Computed values

The reaction O-H* + Sn(OMe)4 → O-Sn(OMe)3* + MeOH (first ligand exchange) on α-cristobalite SiO2(101) with 4.9 single silanols per nm² (1.63 nm² cell) was studied in HSE06-D3(BJ)//r2SCAN+rVV10, where its calculated energy gap of the unreacted thin slab including surface states equals 7.75 eV, its highest occupied level of the slab relative to the vacuum level before the reaction equals -9.20 eV, its vacuum-aligned lowest empty level of the slab before the surface reaction equals -1.44 eV, its calculated HOMO–LUMO gap of the thin slab at the TS (including surface states) equals 5.45 eV, its calculated energy gap of the reacted thin slab including surface states once any gaseous product has left equals 5.24 eV and its vacuum-referenced highest occupied level of the reacted slab once any volatile product has desorbed equals -7.74 eV.
Within HSE06-D3(BJ)//r2SCAN+rVV10, the etch step HBr(g) → Br (on 1 Al) + H (on 1 O), with the surface's O-Al and O-Al parted (HBr splitting its H-Br bond, starting over Al and O) on amorphous Al2O3 with 7.2 F per nm² (1.11 nm² cell) (remark: a surface atom is also pulled from its site; one patch of a glass that a learned potential made; the surface is metastable, as it has a lower form) is found to have a calculated gap between the highest occupied and lowest unoccupied levels of the thin slab with adsorbed products, including surface states of 4.82 eV.
Within HSE06-D3(BJ)//r2SCAN+rVV10, the etch step (*Ge)2Ge(OH)2 + H2O(g) → (*Ge)Ge(OH)3 + *GeH (H2O breaking the Ge-Ge back bond; once the site has reacted with 1 H2O) on H-terminated Ge(111) (one H per surface Ge atom) (cell area 1.25 nm²) (remark: its k-points omit Γ, so the gap may be too wide) is found to have a calculated E_gap (thin slab, incl. surface states, before reaction) of 1.88 eV, a highest occupied level of the slab relative to the vacuum level before reaction of -5.02 eV, a LUMO level of the slab before the etch step (E_vac = 0) of -3.14 eV, a calculated HOMO–LUMO gap of the thin slab at the transition state, including surface states of 1.78 eV and a calculated gap between the highest occupied and lowest unoccupied levels of the thin slab with adsorbed products, including surface states of 1.87 eV.
Within r2SCAN+rVV10, the reaction N-H* + AlH3(NEtMe2) → N-AlH2(NEtMe2)* + H2 (first ligand exchange) on (0001) surface of β-Si3N4 covered with NH2 (6.0 nm⁻²) and NH (6.0 nm⁻²) (cell area 1.50 nm²) is found to have a calculated energy gap of the unreacted thin slab including surface states of 3.70 eV, a calculated HOMO–LUMO gap of the thin slab at the TS (including surface states) of 3.51 eV and a calculated energy gap of the reacted thin slab including surface states once any gaseous product has left of 3.54 eV.
The etch step F(g) → F (on the site's neighbour Si), with the surface's Si-Si parted (the first reaction of F• near the Si-Si back bond of (*Ge)(*Si)(*SiF)SiF; Ge in place of one of the site's Si neighbours) on (100) silicon with a 2×1 dimer reconstruction and every dimer atom singly F-terminated (cell area 1.18 nm²) was studied in r2SCAN+rVV10 (remark: its k-points omit Γ, so the gap may be too wide), where its calculated E_gap (thin slab, incl. surface states, before reaction) equals 1.43 eV and its calculated gap between the highest occupied and lowest unoccupied levels of the thin slab with adsorbed products, including surface states equals 0.57 eV.